| Formula | Symmetry | Case | Method | Ionization potential (IP) [eV] |
|---|---|---|---|---|
| cubic Cr$_{4}$GaNiSe$_{8}$ (111) | F$\bar{4}$3m, #216 | outermost layer Ga, subsurface 4 Se, from the bulk band edges | HSE06 | 6.38 |